TiAg2 (Cmcm) | r2SCAN (remark: not the ground state) | E_form 0.03 eV/atom
Ca6Mg2C (Fm-3m) | r2SCAN | E_form -0.03 eV/atom
V6Ge2P (P-62m) | r2SCAN-L (remark: doubtful: it includes the strain energy of another functional's geometry) | E_form -0.45 eV/atom
Cu4ScMg (F-43m, no. 216) | LDA (remark: doubtful: it includes the strain energy of another functional's geometry) | E_form -0.23 eV/atom
Ta3HfC2As2 (P3m1, no. 156) | vdW-DF3-opt1 (remark: doubtful: it includes the strain energy of another functional's geometry) | E_form -0.78 eV/atom
TaNiCu (P-6m2) | r2SCAN | E_form -0.09 eV/atom
PtSn2S4Se2 (C2/m, no. 12) | PET-OMat-S+D3(BJ) (machine-learned potential) | E_form -0.49 eV/atom
CdAg2GeTe3Se (Cm, no. 8) | r2SCAN | E_form -0.24 eV/atom